Computed values

PET-OMat-S (machine-learned potential) run on (101̄0) Nb₂CuAl₃ surface [P6₃/mmc, No. 194], thickness t = 4.4 Å finished: specific surface energy = 1.88 J/m^2
GGA-PBEsol run on orthorhombic silver indium sulfide finished: E_form = -0.44 eV atom⁻¹
PET-OMat-S (machine-learned potential) run on (101̄0) ScNi₂Sb surface [P6₃/mmc, No. 194], thickness t = 10.9 Å finished: specific surface energy = 1.61 J/m^2
r²SCAN run on Cu₈Al, film with its surfaces parallel to the (100) planes, film thickness ~8 Å, {110}-oriented with respect to the parent cubic axes, Co in place of the outermost Cu finished: average DOS within approximately ±0.2 eV of the Fermi level = 0.517 states/eV per atom, spin polarisation in the vicinity of the Fermi level = -49.71 %, maximum spin magnetic moment on a single atom = 2.138 μ_B
HSE run on Te2Se, neutral Se-on-Te antisite (3-fold site) in a sheet, 48-atom cell (remark: doubtful) finished: ionization potential (IP) = 6.02 eV
GGA-PBEsol run on FeF2, (001) film, about 10 Å thick, with Br for the outermost F finished: ionization potential (IP) = 5.64 eV
HISS run on (001) ScAsSe surface [Pnma, No. 62], thickness t = 4.5 Å finished: calculated lowest direct band-gap energy E_dir = 1.562 eV
HISS run on CsLaTe2 [R3m], (11-20) surface, 4.7 Å film finished: calculated band gap = 3.27 eV
r²SCAN run on MgBeSn₂As₄ [I4̄, No. 82] finished: directional harmonic mean hole mass ⟨1/mh*⟩⁻¹ = 0.177 mₑ, Voigt–Reuss–Hill shear modulus = 33.39 GPa, Hill-averaged Young's modulus = 84.61 GPa, elastic stiffness coefficient c11 = 87.82 GPa, elastic stiffness coefficient c12 = 45.99 GPa, elastic stiffness coefficient c13 = 45.13 GPa
rev-vdW-DF2 run on (112̄0) NbAu₂ surface [P6/mmm, No. 191], thickness t = 6.9 Å finished: vacuum work function = 5.36 eV
r2SCAN+SOC run on Ca₅Au₂ [P1̄, No. 2], Sr substituting for Ca (Sr_Ca) (3-fold site), 1-in-20 replacement finished: average DOS within approximately ±0.4 eV of the Fermi level = 0.764 states/eV per atom
GGA-PBEsol run on Fe₃Co [C2/m, No. 12], Ni substituting for Fe (Ni_Fe) (site 2 of 3), 1-in-24 replacement finished: average DOS within approximately ±0.4 eV of the Fermi level = 0.807 states/eV per atom, spin polarisation in the vicinity of the Fermi level = -5.76 %, net magnetic moment of the simulation cell (spin only) = 70.68 μ_B, maximum spin magnetic moment on a single atom = 2.588 μ_B
HSEsol run on Au₄CuGa, film with its surfaces parallel to the (010) planes, thickness ≈ 11 Å, indexed as {001} in the underlying tetragonal cell, Pt substituted for the outermost Au (remark: doubtful) finished: vacuum work function = 5.66 eV
HSE run on Ti5Si3 [P63/mcm], Y substituting for Ti (8-fold site), 1 in 20 finished: ΔE_sub = 2.61 eV
GGA-PBEsol run on (101̄0) La₆RhCo₂ surface [P3̄1m, No. 162], thickness t = 12.1 Å finished: vacuum work function = 2.88 eV
BEEF-vdW run on La3In2Ga2 [C2/m] (remark: doubtful: it includes the strain energy of another functional's geometry) finished: E_form = -0.54 eV atom⁻¹